crystal & case & theory & remark & result \\
\hline
the reaction SiH3OC(CF3)(CHC(CF3)(O))* → hfac* + SiH3* on Ir(111) & hfac: hexafluoroacetylacetonate & optB88-vdW//rev-vdW-DF2 & not checked against measurements & energy change of the surface reaction, each species adsorbed on its own -1.71 eV \\
amorphous ZnSnO$_{3}$ network & reaction Sn-O + H2 → Sn-H + H-O of one molecule with one Sn-O bond, local environment of one typical 2.09 Å bond: 6 O around the attacked Sn, 2 Sn and 1 Zn around the leaving O, whose remaining bonds make 98° and 108° with that bond & rev-vdW-DF2 on r²SCAN+rVV10 geometries & the same calculation in r2SCAN+rVV10 missed its lab check on reaction energies; a learned potential made the glass; other bonds change too; the search is unsure in glasses with a metal; reducing the cations instead may be far more favourable & reaction energy ΔE referenced to the isolated molecule and the bare glass, negative if favorable 1.63 eV \\
CHC(O)CHC(O)O(a) → CC(O)CHC(O)O(a) + H(a) on the Pt(111) facet & - & RPBE//rev-vdW-DF2 & not checked against measurements & energy change of the surface reaction, each species adsorbed on its own 0.12 eV \\
reaction TiCp2* + H* → Ti(Cp)* + CpH* on Si-terminated C49-TiSi2(021) (axes a < c < b) & - & rev-vdW-DF2 & this method puts whole depositions too far uphill; the surface itself rearranges & energy change of the surface reaction, each species adsorbed on its own -0.70 eV \\
SiH$_{3}$CH$_{3}$(ads) → SiH$_{2}$CH$_{3}$(ads) + H(ads) on Si-terminated CoSi$_{2}$(111), CH$_{2}$CHCH$_{2}$-precovered at 6.3 nm⁻² & simulation cell of 1.12 nm² in the surface plane & r²SCAN+rVV10//rev-vdW-DF2 & not checked against measurements; the surface itself rearranges; the layer rearranges into a higher form than its reference, and a lower one may exist; the search may have missed a lower arrangement of the layer & energy change of the surface reaction, each species adsorbed on its own 0.53 eV \\
CH$_{3}$OH* → CH$_{2}$OH* + H* on Ru(10$\bar{1}$5) precovered with 1.2 dmpd nm⁻² & 1.69 nm² cell, dmpd: 2,4-dimethylpentadienyl & rev-vdW-DF2 & not checked against measurements & energy change of the surface reaction, each species adsorbed on its own -0.34 eV \\
hydrogenated a-Si containing 10 atomic percent hydrogen (represented by H$_{12}$Si$_{108}$) & reaction Si-H + H2S → Si-SH + H2 of one molecule with one Si-H bond, one 1.49 Å bond taken as representative, with the attacked Si bonded to 2 H and 2 Si and the leaving H bonded to 1 Si & PBE0-D3(BJ) on r²SCAN+rVV10 geometries & the same calculation in r2SCAN+rVV10 missed its lab check on reaction energies; a learned potential made the glass; some cells of the glass have a lower form & final-state energy relative to the free reactant molecule and pristine glass (by-product in the gas phase, negative if exoergic) -0.63 eV \\
the reaction CHCHCCH(O)CH2CH2CCH* → CHCHCCH(O)CH2CH2CC* + H* on Rh(100) & - & RPBE//rev-vdW-DF2 & not checked against measurements & energy change of the surface reaction, each species adsorbed on its own -0.02 eV \\
splitting of chemisorbed CH$_{3}$CHC into adsorbed CH$_{2}$CHC and a hydrogen adatom on Al-terminated Ni$_{2}$Al$_{3}$(10$\bar{1}$1) & - & r²SCAN+rVV10//rev-vdW-DF2 & not checked against measurements & energy change of the surface reaction, each species adsorbed on its own 0.03 eV \\
amorphous SiO$_{2}$ slab terminated with OH at an areal density of 4.1 nm⁻² & etch step (*O)2SiF2 + H(g) → (*O)SiHF2 + *O• (H• breaking the Si-O back bond, from the Si side; once the site has reacted with 1 HF), initial bonds (Å) of one Si at the site: F 1.57, F 1.58, O 1.60, O 1.61, bond broken: 1.61 Å, cell area: 1.45 nm² & HSE06-D3(BJ)//r²SCAN+rVV10 with a ωB97M-V cluster correction & not checked against measurements; its electronic state is in doubt; one patch of a glass that a learned potential made; one site of one small amorphous model; other bonds change too; the surface is metastable, as it has a lower form & energy change on forming the product from the separated reactants 1.88 eV \\
reaction [CH3][N]1[SiH]2[N]([CH3])[C]12[CH3]* → [CH3][N]1[Si]2[N]([CH3])[C]12[CH3]* + H* on Co(0001) & - & RPBE//rev-vdW-DF2 & not checked against measurements & energy change of the surface reaction, each species adsorbed on its own -0.26 eV \\
amorphous InGaZnO$_{4}$ with an areal OH density of 6.9 groups/nm² & reaction O-WCl4* + H2O → O-WCl3(OH)* + HCl (co-reactant's ligand exchange; following O-H* + WCl5 → O-WCl4* + HCl; the grafted W is bonded to one O and one OH of the surface), 1.16 nm² slab cell & rev-vdW-DF2//r²SCAN+rVV10 & not checked against measurements; charge probably enters the slab's conduction band, so it's sensitive to the k-mesh and method; one patch of a glass that a learned potential made; other bonds change too; the reference surface relaxed to a lower form; the starting fragment isn't quite the equation's & E(separated products) − E(separated reactants) -0.21 eV \\
amorphous Hf2Si2O5N2 & reaction Hf-O + H2 → Hf-H + H-O of one molecule with one Hf-O bond, at one 2.11 Å bond picked as typical, with the attacked Hf bonded to 4 O and 2 N, and the leaving O to 1 Si and 2 Hf at angles of 97° and 100° to the bond & PBE0-D3(BJ) on r²SCAN+rVV10 geometries & the same calculation in r2SCAN+rVV10 missed its lab check on reaction energies; a learned potential made the glass; other bonds change too; the search is unsure in glasses with a metal; the search may have missed a lower form & reaction energy ΔE referenced to the isolated molecule and the bare glass, negative if favorable 2.35 eV \\
amorphous La$_{2}$Si$_{2}$O$_{7}$ network & reaction Si-O + HCl → Si-Cl + H-O of one molecule with one Si-O bond, site selected as typical, Si–O distance 1.66 Å, first shell of 4 O for the attacked Si and 2 Si for the leaving O, Si–O–Si = 118° & PBE0-D3(BJ) on r²SCAN+rVV10 geometries & the same calculation in r2SCAN+rVV10 missed its lab check on reaction energies; a learned potential made the glass; other bonds change too; the search is unsure in glasses with a metal; the molecule splits at another bond first & reaction energy ΔE referenced to the isolated molecule and the bare glass, negative if favorable 1.17 eV \\
the reaction SiH3Cl* → SiH2Cl* + H* on Si-terminated IrSi(011) (axes b < a < c) precovered with 19.1 Ir per nm² & 1.57 nm² cell & RPBE//rev-vdW-DF2 & not checked against measurements; it may split as it lands; an adsorbed state may be short-lived & energy change of the surface reaction, each species adsorbed on its own -1.70 eV \\
splitting of chemisorbed CH$_{3}$CHO into adsorbed CH$_{3}$CO and a hydrogen adatom on Al-terminated NiAl(100) & - & rev-vdW-DF2 & not checked against measurements & energy change of the surface reaction, each species adsorbed on its own -0.29 eV \\